compound; symmetry; case; theory; remark; result
AsB5N3P; Imm2; P = 8 GPa; HSE06; -; calculated band gap 1.22 eV
NbWSSe3; P3m1; -; GFN1-xTB (tight binding); -; lowest optical phonon at the zone centre (negative if imaginary) 13.68 cm⁻¹
AlIn4N5; R3m; -3% uniaxial deformation along [1-100]; HISS; -; calculated band gap 1.69 eV
AgAuS; P2_1/m; -1% (100) biaxial strain; rVV10; without LO-TO splitting; top optical phonon 292 cm-1
Ti4Ru3In; P4/mmm; -; PBEsol; -; "density of states within about 0.2 eV of the Fermi level 0.491 states/eV per atom; shear modulus (Hill average) 83.13 GPa; Young's modulus (Hill average) 218.3 GPa; elastic constant C11 307.1 GPa; elastic constant C12 143.7 GPa; elastic constant C13 145.1 GPa"
As2GaIn4P3; R3m; +1.5% uniaxial deformation along [11-20]; r²SCAN; -; volume 25.9 Å³/atom
Al4CaZn3; P4/mmm; -; r²SCAN; -; "lattice constant a 4.198 Å; lattice constant c 8.358 Å; density 3.880 g/cm³; mean distance to the nearest neighbour 2.613 Å"
cubic perovskite CsF3Hg; Pm-3m; -3.6% equibiaxial strain in (111), other strain components zero; LDA; doubtful; hole mass (harmonic mean over directions) 0.699 m_e